DFT results

We ran rev-vdW-DF2 on Al(CH3)2Cp adsorbed on Al/Co-terminated CoAl(110) (remark: some starts fell apart, so it may be short-lived) and found that its d_min(Al–Co), adsorbate Al to surface Co is 2.29 Å, its shortest bond from adsorbate Al to surface Al is 2.79 Å, its d_min(C–Co), adsorbate C to surface Co is 2.04 Å, its d_min(C–Al), adsorbate C to surface Al is 2.34 Å, its d_min(H–Co), adsorbate H to surface Co is 1.64 Å and its max. Al-C bond length (adsorbate) is 2.26 Å.